Simulation summary

1. As2S5 in Fdd2, orthorhombic: r²SCAN+rVV10, without spin-orbit coupling, over all directions electron effective mass m* 0.96 m₀
2. DyAlO3 perovskite: r²SCAN+rVV10 electron effective mass m* 1.72 m₀
3. Sr15SnW8O40 in P1, carriers: both: HSE06 with spin-orbit coupling where it matters, over all directions electron effective mass m* 2.83 m₀
4. cesium terbium bromide CsTbBr4 in P-1, triclinic: r²SCAN+rVV10 electron effective mass m* 1.67 m₀
5. SrPbHfGeO6 in F-43m: r²SCAN, without spin-orbit coupling, over all directions electron effective mass m* 0.39 m₀
6. barium lead sulfide BaPbS2 in P2_1/c, monoclinic: r²SCAN+rVV10, without spin-orbit coupling, over all directions electron effective mass m* 0.30 m₀
7. TlGa2(BO3)3 in C2/c, monoclinic: r²SCAN+rVV10 electron effective mass m* 0.60 m₀
8. Y2AuAlO5 in P-6m2: r²SCAN, without spin-orbit coupling, over all directions electron effective mass m* 0.52 m₀
9. Ba4Mn4MoO3(PO4)(P2O7)3 in P1, triclinic: r²SCAN+U, without spin-orbit coupling, over all directions (remark: or more) electron effective mass m* 50.00 m₀
10. Na3LiPt4As4S8 in P1, triclinic: r²SCAN, over all directions electron effective mass m* 0.61 m₀
11. Si(SO4)2 in P2_1/c, monoclinic, carriers: electrons: HSE06 with spin-orbit coupling where it matters, over all directions electron effective mass m* 0.58 m₀
12. Ga5IrSi3O15 in P2_1/m, monoclinic, carriers: both: HSE06 with spin-orbit coupling where it matters, over all directions electron effective mass m* 0.40 m₀